Simulation summary

Crystal, Symmetry, Method, Remark, Result
MoCrMg2O8, Amm2, HSEsol, -, computed band gap 3.85 eV
Co3Ni3Cu2, Pmm2, PET-OMat-S (machine-learned potential), without LO-TO splitting, highest zone-center phonon 289 cm-1